Relaxed structures from a DFT study of RuCp2 adsorbed on α-cristobalite SiO2(101) with 2.4 OSiMe3 and 2.4 OH per nm²

They can include metastable forms and reference structures, such as a clean host or a free molecule. Learned potentials proposed many of the starting structures, and made any amorphous part.

A slab (C22H58O64RuSi36), relaxed in r2SCAN+rVV10 with the first 40 atoms held:
181
Lattice="12.8567 0 0 -2.0524 12.6918 0 0 0 33" pbc="T T F"
H 7.08 2.814 5
H 3.353 5.987 5
H -0.375 9.16 5
H 8.755 12.333 5
H 1.73 0.184 5.474
H 10.859 3.357 5.474
H 7.132 6.53 5.474
H 3.405 9.703 5.474
O 5.86 1.102 6.332
O 2.133 4.275 6.332
O 11.262 7.448 6.332
O 7.535 10.621 6.332
Si 6.589 2.542 6.355
Si 2.862 5.715 6.355
Si -0.866 8.888 6.355
Si 8.264 12.061 6.355
Si 2.254 0.294 6.843
O 9.267 0.518 6.773
Si 11.383 3.467 6.843
O 5.539 3.691 6.773
Si 7.656 6.64 6.843
O 1.812 6.864 6.773
Si 3.929 9.813 6.843
O 10.941 10.037 6.773
O 0 2.816 6.898
O 9.129 5.989 6.898
O 5.402 9.162 6.898
O 1.675 12.335 6.898
Si 5.232 0.017 7.345
O 2.383 1.84 7.29
Si 1.505 3.19 7.345
O 11.512 5.013 7.29
Si 10.634 6.363 7.345
O 7.785 8.186 7.29
Si 6.907 9.536 7.345
O 4.058 11.358 7.29
O 7.806 2.577 7.414
O 4.078 5.75 7.414
O 0.351 8.923 7.414
O 9.48 12.096 7.414
Si 9.104 1.722 7.834
Si 5.377 4.892 7.848
Si 1.647 8.068 7.839
O 10.411 2.671 7.866
O 6.681 5.846 7.866
O 2.957 9.014 7.866
Si 10.778 11.235 7.854
O -0.774 12.19 7.865
O 5.283 0.634 8.834
O 1.535 3.799 8.849
O 10.677 7 8.829
O 6.929 10.145 8.852
O 8.878 1.124 9.309
O 5.19 4.299 9.338
O 1.41 7.488 9.323
O 10.589 10.64 9.344
O 9.621 5.059 10.216
O 2.135 11.402 10.246
Si 4.846 0.186 10.319
O 0.499 1.878 10.292
Si 10.255 6.545 10.318
O 5.876 8.222 10.272
Si 1.131 3.363 10.354
Si 6.511 9.706 10.352
O 11.101 0.576 10.634
O 3.62 6.932 10.637
Si 9.604 1.158 10.746
O 7.378 3.788 10.758
Si 5.862 4.331 10.809
Si 2.124 7.52 10.767
O -0.102 10.103 10.781
Si -1.614 10.667 10.826
O 3.737 1.218 10.871
O 9.142 7.555 10.904
O 0.024 4.374 10.962
O 5.404 10.713 10.968
O 6.122 0.238 11.3
Si 12.551 0.881 11.284
O 9.688 2.666 11.33
O 2.415 3.423 11.332
Si 8.888 4.066 11.267
O 11.54 6.594 11.289
Si 5.076 7.228 11.268
O 7.782 9.746 11.345
Si 1.396 10.42 11.306
O 5.892 5.841 11.403
O 2.208 9.02 11.376
O -1.558 12.177 11.411
O 8.738 0.232 11.73
Si 3.644 2.504 11.847
O 5 3.384 11.785
O 1.279 6.587 11.765
O 10.361 9.736 11.805
Si -0.082 5.72 11.856
Si 9.015 8.845 11.878
Si 5.32 12.068 11.855
O 12.438 1.492 12.781
O 8.958 4.674 12.768
O 4.969 7.843 12.769
O 1.433 11.043 12.803
H 12.092 2.384 12.886
H 4.456 8.651 12.877
H 1.103 11.936 12.945
H 8.451 5.468 12.962
O 3.412 1.967 13.34
O -0.306 5.344 13.401
O 8.773 8.343 13.379
O 5.134 11.746 13.418
H 7.575 2.203 13.516
H -0.068 8.43 13.64
H 6.635 6.153 13.933
H 11.085 8.064 13.917
H 5.955 1.747 14.038
H 6.166 9.613 14.14
H 7.917 12.056 14.194
C 7.005 1.75 14.332
H 3.869 4.896 14.306
H 0.983 3.603 14.374
C -0.778 8.004 14.356
H 9.873 1.076 14.568
Si 7.629 0.034 14.702
H 2.16 6.748 14.685
H 5.247 3.925 14.821
Si -0.259 6.271 14.789
C 7.238 6.36 14.82
Si 7.989 8.066 14.814
C 9.494 0.091 14.857
H 0.831 1.931 14.921
Si 3.179 2.577 14.874
C 4.194 4.133 15.02
H 7.974 5.563 14.953
C 1.364 2.869 15.085
C 6.684 9.356 15.061
H 7.118 2.403 15.203
H -0.763 8.648 15.238
C 1.475 6.388 15.456
H 7.137 10.268 15.452
H 10.209 11.536 15.485
H 10.469 5.28 15.571
H 6.553 6.298 15.671
H 1.859 5.444 15.838
H 5.936 9.012 15.78
H 3.231 0.329 15.892
H 7.781 12.577 15.877
H 4.12 4.57 16.019
C 11.481 5.367 15.974
H 3.743 11.713 16.019
H 4.804 1.123 16.064
C 3.727 1.283 16.087
H 1.136 3.211 16.097
H 11.865 4.354 16.116
H 10.032 7.504 16.124
C 9.197 8.194 16.221
C 4.768 12.025 16.227
H 1.494 7.115 16.274
H 9.592 9.206 16.339
H 11.786 1.312 16.448
C 10.659 11.968 16.367
H 5.309 11.162 16.615
C 12.461 0.588 16.876
H 6.783 0.085 17.02
H 11.425 5.845 16.954
H 3.453 1.583 17.102
H 8.669 7.942 17.146
H -0.832 10.349 17.097
C -1.232 11.344 17.215
H 7.523 10.197 17.674
C 0.422 0.778 18.032
C -0.881 12.272 18.244
Ru 9.851 11.826 18.393
H 9.114 0.014 18.545
C 8.002 10.674 18.515
H 0.464 1.669 18.639
C 7.757 12.003 18.977
H -0.17 12.101 19.037
H 9.38 9.083 19.282
C 8.982 10.082 19.369
C 8.586 12.233 20.117
C 9.342 11.045 20.36
H 10.684 0.451 20.696
H 10.058 10.901 21.155

A slab (C22H58O64RuSi36), relaxed in r2SCAN+rVV10 with the first 40 atoms held:
181
Lattice="12.8567 0 0 -2.0524 12.6918 0 0 0 33" pbc="T T F"
H 7.08 2.814 5
H 3.353 5.987 5
H -0.375 9.16 5
H 8.755 12.333 5
H 1.73 0.184 5.474
H 10.859 3.357 5.474
H 7.132 6.53 5.474
H 3.405 9.703 5.474
O 5.86 1.102 6.332
O 2.133 4.275 6.332
O 11.262 7.448 6.332
O 7.535 10.621 6.332
Si 6.589 2.542 6.355
Si 2.862 5.715 6.355
Si -0.866 8.888 6.355
Si 8.264 12.061 6.355
Si 2.254 0.294 6.843
O 9.267 0.518 6.773
Si 11.383 3.467 6.843
O 5.539 3.691 6.773
Si 7.656 6.64 6.843
O 1.812 6.864 6.773
Si 3.929 9.813 6.843
O 10.941 10.037 6.773
O 0 2.816 6.898
O 9.129 5.989 6.898
O 5.402 9.162 6.898
O 1.675 12.335 6.898
Si 5.232 0.017 7.345
O 2.383 1.84 7.29
Si 1.505 3.19 7.345
O 11.512 5.013 7.29
Si 10.634 6.363 7.345
O 7.785 8.186 7.29
Si 6.907 9.536 7.345
O 4.058 11.358 7.29
O 7.806 2.577 7.414
O 4.078 5.75 7.414
O 0.351 8.923 7.414
O 9.48 12.096 7.414
Si 9.104 1.721 7.837
Si 5.377 4.892 7.844
Si 1.649 8.069 7.838
O 10.41 2.672 7.866
O 6.682 5.845 7.866
O 2.957 9.015 7.865
Si 10.778 11.235 7.854
O -0.774 12.191 7.865
O 5.282 0.64 8.833
O 10.667 7.003 8.829
O 6.948 10.152 8.844
O 1.512 3.794 8.857
O 8.889 1.117 9.312
O 5.18 4.296 9.329
O 1.43 7.485 9.322
O 10.591 10.638 9.344
O 9.657 5.052 10.235
O 5.915 8.202 10.245
O 2.131 11.395 10.216
Si 4.847 0.175 10.314
O 0.498 1.887 10.332
Si 10.273 6.545 10.325
Si 6.529 9.694 10.335
Si 1.14 3.368 10.375
O 3.654 6.943 10.635
O 11.104 0.57 10.662
O 7.399 3.781 10.692
Si 9.602 1.144 10.757
Si 5.882 4.318 10.784
Si 2.157 7.526 10.76
O -0.098 10.093 10.778
Si -1.609 10.662 10.825
O 3.739 1.194 10.893
O 9.157 7.539 10.937
O 5.405 10.691 10.931
O 0.051 4.369 11.036
O 6.125 0.214 11.294
Si 12.556 0.873 11.311
O 9.678 2.651 11.346
O 2.452 3.423 11.317
Si 8.889 4.056 11.257
O 11.576 6.609 11.268
Si 5.119 7.219 11.256
O 7.792 9.745 11.333
Si 1.402 10.42 11.289
O 5.916 5.821 11.391
O 2.224 9.028 11.365
O -1.545 12.171 11.41
O 8.733 0.208 11.732
Si 3.672 2.5 11.844
O 5.042 3.354 11.76
O 1.32 6.588 11.758
O 10.364 9.736 11.806
Si 5.32 12.033 11.835
Si -0.056 5.751 11.878
Si 9.017 8.848 11.887
O 12.448 1.452 12.823
O 8.9 4.658 12.762
O 5.046 7.835 12.755
O 1.446 11.064 12.778
H 12.12 2.347 12.949
H 8.473 5.506 12.915
H 4.66 8.71 12.872
H 1.095 11.951 12.906
O 3.453 2.004 13.355
O -0.293 5.481 13.446
O 8.742 8.369 13.389
H 0.028 8.574 13.391
O 5.12 11.645 13.381
H 7.683 2.074 13.644
H 11.221 8.277 13.887
H 5.993 1.702 13.989
H 4.038 4.994 14.105
C -0.599 8.227 14.216
H 9.859 0.38 14.32
H 1.101 3.793 14.302
C 7.008 1.631 14.382
H 2.351 6.894 14.363
H 6.325 9.781 14.39
H 7.042 5.983 14.511
H 5.388 3.993 14.639
Si -0.069 6.523 14.739
Si 5.439 12.561 14.742
Si 3.275 2.74 14.844
C 4.352 4.263 14.855
Si 8.14 8.152 14.917
H 0.914 2.163 14.954
H -0.469 8.943 15.032
C 1.473 3.095 15.053
H 8.695 5.691 15.088
H 5.689 8.32 15.136
H 7.673 11.512 15.133
C 7.265 12.523 15.095
C 7.824 6.338 15.191
C 1.726 6.63 15.219
C 6.516 9.03 15.155
H 7.071 2.249 15.283
H 2.11 5.707 15.648
H 10.056 12.685 15.659
H 4.329 4.762 15.827
H 3.369 11.764 15.804
H 10.723 5.776 15.896
H 3.337 0.562 16.002
H 1.255 3.501 16.043
H 1.845 7.421 15.966
H 9.569 9.879 15.994
H 9.541 0.303 16.056
C 11.786 5.819 16.139
H 10.32 8.286 16.131
H 6.51 9.531 16.126
C 4.418 11.812 16.104
H 4.886 1.395 16.187
C 3.807 1.537 16.155
H 7.431 6.205 16.203
C 9.368 8.815 16.151
H 4.743 10.795 16.328
H -0.738 4.802 16.361
C 12.387 0.55 16.54
H 10.973 2.286 16.496
C 11.784 1.767 16.984
H -0.957 6.416 17.047
H 4.476 12.396 17.025
H 3.482 1.899 17.135
H 8.948 8.708 17.155
H -0.826 12.051 17.388
C 0.58 0.221 17.45
H 7.592 10.906 17.66
C 12.463 2.192 18.167
Ru 11.541 0.253 18.526
C 0.629 1.235 18.456
C 7.935 11.42 18.545
H 8.63 0.508 18.648
H 12.245 3.08 18.739
C 7.4 12.639 19.064
H 1.316 1.27 19.288
H 9.612 10.125 19.271
C 9.005 11.008 19.397
C 10.193 0.289 20.237
C 9.132 11.973 20.443
H 10.029 1.154 20.861
H 9.849 11.944 21.249
